Computed values

Within HSE06 ΔSCF on r2SCAN+rVV10 geometries, a surface Ga atom (bonded to 3 As, and to O of the adsorbate; 0.6 Å below the adsorbate-free surface's top heavy atom) beside intact adsorbed MeOH on bare In0.5Ga0.5As(110) (coverage 0.69 per nm²) (remark: its lab check passed, but had no case like this; the alloy is an ordered stand-in) is found to have a ΔEB(Ga 2p3/2) relative to the substrate line of 0.15 eV. Within r2SCAN ΔSCF on r2SCAN+rVV10 geometries, a Ga atom (bonded to 3 C, and to 3 Co of the surface) of intact adsorbed GaEt3 on clean Co(0001) (at a coverage of 1.19/nm²) (remark: not checked against measurements; at best metastable, as a reacted form is lower) is found to have a ΔBE(Ga 2p3/2) + Φ(adsorbate-free surface), relative to Ga coordinated to 3 C in gaseous GaEt3 of -2.11 eV, an initial-state part of the Ga 2p3/2 shift (relative to Ga bonded to 3 C in gaseous GaEt3, after adding the adsorbate-free surface's work function) of 0.70 eV and a final-state (screening) part of the Ga 2p3/2 shift (relative to Ga bonded to 3 C in gaseous GaEt3, after adding the adsorbate-free surface's work function) of -2.81 eV. Within r2SCAN ΔSCF on r2SCAN+rVV10 geometries, a surface Ga atom (bonded to 3 As, and to O of the adsorbate; 0.5 Å below the adsorbate-free surface's top heavy atom) beside intact adsorbed HCOOH on bare GaAs(110) (coverage 0.74 per nm²) (remark: its lab check passed, but had no case like this) is found to have a ΔEB(Ga 2p3/2) relative to the substrate line of 0.22 eV, an initial-state contribution to the substrate-referenced gallium 2p3/2 binding-energy shift of -0.17 eV and a final-state contribution to the Ga 2p3/2 core-level shift relative to the substrate peak of 0.39 eV. A Ga atom (bonded to 3 C, and to F of the surface) of intact adsorbed GaMe3 on AlN(0001) with a 3:4 ratio of adsorbed F to top-layer Al (at a coverage of 1.00/nm²) was studied in PBEsol ΔSCF on r2SCAN+rVV10 geometries (remark: not checked against measurements; the slab has an unscreened polarization field; at best metastable, as a reacted form is lower; a bond of the surface opens), where its XPS shift ΔEB of Ga 2p3/2 relative to Ga with 3 C neighbours in trimethylgallium vapour equals 0.53 eV. A Ga atom (in C2H6Ga; bonded to 2 C, and to Ge of the surface) of reacted GaMe3 (split into C2H6Ga (on Ge) and CH3 (on Si)) on clean, dimerized Si0.5Ge0.5(100) with p(2x2) dimer buckling (at a coverage of 0.82/nm²) was studied in r2SCAN ΔSCF on r2SCAN+rVV10 geometries (remark: not checked against measurements; one random arrangement of the alloy; other products may be lower), where its XPS shift ΔEB of Ga 2p3/2 relative to Ga with 3 C neighbours in trimethylgallium vapour equals -1.11 eV, its initial-state Ga 2p3/2 chemical shift relative to Ga bonded to 3 C in gaseous trimethylgallium (GaMe3) equals 1.28 eV and its final-state part of the Ga 2p3/2 CLS vs. Ga bonded to 3 C in gas-phase trimethylgallium equals -2.39 eV. Within PBEsol ΔSCF on r2SCAN+rVV10 geometries, a Ga atom (in C2H6GaO; bonded to O and C, and to 2 O of the surface) of the adsorbed product of the step O-GaEt2* + H2O → O-GaEt(OH)* + C2H6 (earlier: GaEt3 binds at O-H and loses Et as C2H6) on (-111)-oriented monoclinic HfO2 after surface hydroxylation (2.3 × 10¹⁴ terminal and 2.3 × 10¹⁴ bridging OH groups/cm²) (at a coverage of 0.76/nm²) (remark: not checked against measurements; the product may have lower forms) is found to have a ΔBE Ga 2p3/2 vs. isolated GaEt3 molecule (Ga bonded to 3 C) of -0.13 eV.